DFT results

| Crystal | Space group | Theory | Result |
|---|---|---|---|
| Ba2BiScS5 | Cmc21 | r2SCAN+rVV10 | pressure derivative of the band gap -107 meV/GPa; calculated band gap volume deformation potential 4.59 eV; calculated logarithmic volume derivative of the minimum direct bandgap 4.48 eV; bulk modulus of elasticity 42.7 GPa |
| IrF3 | No. 12 | r2SCAN+rVV10 | hole effective mass m_h* at 2° from the (001) normal 3.1 m_0; m* of holes at 2° from the a-axis 10 m_0; b-axis hole effective mass 14 m_0 |
| BaSc2Pt9 | R-3m | DFT (r2SCAN) | mean net atomic charge of Ba from Bader analysis 1.29 e; mean net atomic charge of Sc from Bader analysis 1.75 e; mean net atomic charge of Pt from Bader analysis -0.53 e |
| TiPd2Zn | I4/mmm | DFT (r2SCAN) | reflectance trough wavelength 440 nm; reflectance R(λ_dip) 45 % |
| BaPd3Si2 | No. 191 | DFT (r2SCAN) | Drude plasma frequency 4.19 eV; r.m.s. Fermi speed 4.66 ×10⁵ m/s; electrical resistivity times electron MFP 14.8 ×10⁻¹⁶ Ω m²; lowest Drude plasma frequency 3.84 eV; max. plasma freq. 4.81 eV; product of bulk resistivity and mean free path (ρ_0λ) along the optimal axis 14.2 ×10⁻¹⁶ Ω m² |
| ZrTe2I2 | C2/m | r2SCAN+rVV10 | V_zz(Zr) -1.96 ×10²¹ V/m²; electric field gradient asymmetry η at the zirconium nucleus 0.61; unsigned quadrupole coupling constant (QCC) of Zr 8.34 MHz; highest-frequency Zr NQR line 2.35 MHz; V_zz(I) 25.3 ×10²¹ V/m²; electric field gradient asymmetry η at the iodine nucleus 0.99 |
| K6HgS4 | P63mc | r2SCAN+rVV10 | shortest Hg–S bond length 2.60 Å; shortest K–S bond length 3.08 Å |
| KTbHgBr6 | No. 163 | r2SCAN+rVV10 | hole effective mass m_h* in the (001) plane 5.3 m_0; effective mass of holes in the c direction 38 m_0 |
| BaAg3 | Pmmn | DFT (r2SCAN) | V_zz(Ba) -6.16 ×10²¹ V/m²; electric field gradient asymmetry η at the barium nucleus 0.51; unsigned quadrupole coupling constant (QCC) of Ba 35.1 MHz; highest-frequency Ba NQR line 18.3 MHz |
| ZrPd12Bi3 | No. 123 | DFT (r2SCAN) | reflectivity at 450 nm 59 %; reflectivity at 550 nm 63 %; reflectivity at 633 nm 62 %; reflectivity at 650 nm 62 % |
| BiMnIn2S6 | P-1 | DFT (r2SCAN) | mean net atomic charge of Bi from Bader analysis 1.41 e; mean net atomic charge of Mn from Bader analysis 1.38 e; mean net atomic charge of In from Bader analysis 1.35 e; mean net atomic charge of S from Bader analysis -0.92 e |
| Sr4Th3PuN8 | No. 166 | DFT (r2SCAN) | calculated band gap 0.63 eV |